Compound & Symmetry & Theory & Result \\
\hline
GeSi4C5 & I-4 & DFT-PBEsol & elastic constant C13 132.4 GPa; elastic constant C33 377.3 GPa; elastic constant C44 232.2 GPa; Poisson's ratio (Hill average) 0.172; Vickers hardness (empirical estimate) 27.09 GPa; longitudinal speed of sound in a polycrystal 10.89 km/s \\
ScB$_{2}$AlN$_{4}$ & P-42m, no. 111 & DFT-PBEsol & calculated smallest direct gap 2.633 eV \\